Simulation summary

1. FSG (SiOF) with 7 at.% F (modeled as Si₃₆F₈O₆₈), reaction Si-O + HBr → Si-Br + H-O of one molecule with one Si-O bond, at one 1.62 Å bond picked for a low transition state, with the attacked Si bonded to 1 F and 3 O, and the leaving O to 2 Si at an angle of 122° to the bond, with the molecule beside it, before it reacts: r²SCAN+rVV10 (remark: the glass is a bond-switching model) interatomic distance from the attacked Si center to the leaving-group O 1.62 Å, separation between the Si under attack and the incoming molecule's Br 3.72 Å, Br(molecule)–H(transferred) distance 1.42 Å, d(O_leaving–H_transferred) 3.11 Å
2. borosilicate glass with an atomic ratio B:Si = 4:15 (modeled as Si₃₀B₈O₇₂), reaction Si-O + HCl → Si-Cl + H-O of one molecule with one Si-O bond, at one 1.62 Å bond picked for a low transition state, with the attacked Si bonded to 4 O, and the leaving O to 1 B and 1 Si at an angle of 136° to the bond, in the product: r²SCAN+rVV10 (remark: the glass is a bond-switching model) interatomic distance from the attacked Si center to the leaving-group O 3.51 Å, separation between the Si under attack and the incoming molecule's Cl 2.05 Å, Cl(molecule)–H(transferred) distance 2.25 Å, d(O_leaving–H_transferred) 0.97 Å
3. OSG (SiCOH) with one methyl group per three Si atoms (modeled as Si₃₀C₁₀O₅₅H₃₀), reaction Si-O + H2S → Si-SH + H-O of one molecule with one Si-O bond, one site picked for a low TS, d(Si–O) = 1.63 Å, CN(attacked Si) = 4 O, CN(leaving O) = 2 Si, θ(Si–O–Si) = 126°, pre-reactive complex: r²SCAN+rVV10 (remark: the glass is a bond-switching model) interatomic distance from the attacked Si center to the leaving-group O 1.63 Å, separation between the Si under attack and the incoming molecule's S 4.53 Å, S(molecule)–H(transferred) distance 1.34 Å, d(O_leaving–H_transferred) 3.65 Å
4. non-crystalline SiO₂ with 1 mol of OH per 6 mol of Si (simulation cell Si₃₆O₇₅H₆), reaction Si-O + H2S → Si-SH + H-O of one molecule with one Si-O bond, in the product structure for one 1.61 Å bond of the attacked SiO4 unit, selected for low transition-state energy, the leaving O bridging 2 Si at an angle of 140°: r²SCAN+rVV10 (remark: the glass is a bond-switching model) interatomic distance from the attacked Si center to the leaving-group O 3.35 Å, separation between the Si under attack and the incoming molecule's S 2.11 Å, S(molecule)–H(transferred) distance 2.57 Å, d(O_leaving–H_transferred) 0.97 Å
5. amorphous Si₄₄O₆₆ cell representing SiOₓ at x = 1.5, reaction Si-O + HCl → Si-Cl + H-O of one molecule with one Si-O bond, at one 1.66 Å bond picked for a low transition state, with the attacked Si bonded to 2 O and 2 Si, and the leaving O to 2 Si at an angle of 145° to the bond, with the molecule beside it, before it reacts: r²SCAN+rVV10 (remark: the glass is a bond-switching model) interatomic distance from the attacked Si center to the leaving-group O 1.69 Å, separation between the Si under attack and the incoming molecule's Cl 3.45 Å, Cl(molecule)–H(transferred) distance 1.30 Å, d(O_leaving–H_transferred) 1.81 Å
6. porous organosilicate glass (SiCOH) with a CH3:Si ratio of 2:3 (Si₂₇C₁₈O₄₅H₅₄ model), reaction Si-O + CH3OH → Si-OCH3 + H-O of one molecule with one Si-O bond, state: reactant complex, site: one bond picked for low E_TS, r = 1.64 Å, attacked Si coordination: 3 O + 1 C, leaving O coordination: 2 Si at 128° to the bond: r²SCAN+rVV10 (remark: the glass is a bond-switching model) interatomic distance from the attacked Si center to the leaving-group O 1.65 Å, separation between the Si under attack and the incoming molecule's O 4.23 Å, O(molecule)–H(transferred) distance 0.97 Å, d(O_leaving–H_transferred) 4.10 Å
7. Zn₂SiO₄ (amorphous), reaction Si-O + CH3OH → Si-OCH3 + H-O of one molecule with one Si-O bond, molecule placed beside a representative 1.65 Å Si–O bond prior to reaction, attacked Si with 4 O neighbours, leaving O with 1 Si and 2 Zn at 90°, 161° to the bond: r²SCAN+rVV10 (remark: a learned potential made the glass; other bonds change too) interatomic distance from the attacked Si center to the leaving-group O 1.63 Å, separation between the Si under attack and the incoming molecule's O 2.68 Å, O(molecule)–H(transferred) distance 1.00 Å, d(O_leaving–H_transferred) 3.53 Å
8. phosphosilicate glass with one P to eight Si (modelled as Si32P4O74), reaction Si-O + CH3OH → Si-OCH3 + H-O of one molecule with one Si-O bond, at one 1.63 Å bond picked for a low transition state, with the attacked Si bonded to 4 O, and the leaving O to 1 P and 1 Si at an angle of 155° to the bond, in the product: r²SCAN+rVV10 (remark: the glass is a bond-switching model) interatomic distance from the attacked Si center to the leaving-group O 3.09 Å, separation between the Si under attack and the incoming molecule's O 1.64 Å, O(molecule)–H(transferred) distance 1.47 Å, d(O_leaving–H_transferred) 1.02 Å
9. Hf₂Si₂O₅N₂ (amorphous), reaction Si-O + H2 → Si-H + H-O of one molecule with one Si-O bond, at one 1.59 Å bond picked as typical, with the attacked Si bonded to 2 O and 2 N, and the leaving O to 1 Si and 1 Hf at an angle of 171° to the bond, with the molecule beside it, before it reacts: r²SCAN+rVV10 (remark: a learned potential made the glass) interatomic distance from the attacked Si center to the leaving-group O 1.59 Å, r(Si_attacked–H_mol) for the molecule's attacking atom 4.98 Å, distance of the transferred hydrogen from the incoming molecule's attacking hydrogen 0.76 Å, d(O_leaving–H_transferred) 3.68 Å
10. organosilicate glass (SiCOH) with one methyl group to each Si (modelled as Si22C22O33H66), reaction Si-O + CH3OH → Si-OCH3 + H-O of one molecule with one Si-O bond, at one 1.63 Å bond picked for a low transition state, with the attacked Si bonded to 3 O and 1 C, and the leaving O to 2 Si at an angle of 132° to the bond, in the product: r²SCAN+rVV10 (remark: the glass is a bond-switching model) interatomic distance from the attacked Si center to the leaving-group O 3.60 Å, separation between the Si under attack and the incoming molecule's O 1.65 Å, O(molecule)–H(transferred) distance 1.83 Å, d(O_leaving–H_transferred) 0.97 Å
11. amorphous Si2N2O, reaction Si-O + CH3OH → Si-OCH3 + H-O of one molecule with one Si-O bond, at one 1.64 Å bond picked as typical, with the attacked Si bonded to 1 O and 3 N, and the leaving O to 2 Si at an angle of 114° to the bond, in the product: r²SCAN+rVV10 (remark: a learned potential made the glass; other bonds change too; the attacked bond doesn't fully break) interatomic distance from the attacked Si center to the leaving-group O 1.82 Å, separation between the Si under attack and the incoming molecule's O 2.00 Å, O(molecule)–H(transferred) distance 3.19 Å, d(O_leaving–H_transferred) 1.03 Å
12. amorphous ZrSiO4, reaction Si-O + NH3 → Si-NH2 + H-O of one molecule with one Si-O bond, at one 1.67 Å bond picked for a low transition state, with the attacked Si bonded to 4 O, and the leaving O to 1 Si and 2 Zr at angles of 98° and 105° to the bond, in the product: r²SCAN+rVV10 (remark: a learned potential made the glass; other bonds change too) interatomic distance from the attacked Si center to the leaving-group O 3.24 Å, separation between the Si under attack and the incoming molecule's N 1.77 Å, N(molecule)–H(transferred) distance 3.37 Å, d(O_leaving–H_transferred) 0.98 Å
13. MgSiO₃ (amorphous), reaction Si-O + HBr → Si-Br + H-O of one molecule with one Si-O bond, at one 1.64 Å bond picked for a low transition state, with the attacked Si bonded to 4 O, and the leaving O to 1 Si and 2 Mg at angles of 116° and 134° to the bond, with the molecule beside it, before it reacts: r²SCAN+rVV10 (remark: a learned potential made the glass; other bonds change too) interatomic distance from the attacked Si center to the leaving-group O 1.63 Å, separation between the Si under attack and the incoming molecule's Br 3.34 Å, Br(molecule)–H(transferred) distance 1.45 Å, d(O_leaving–H_transferred) 2.63 Å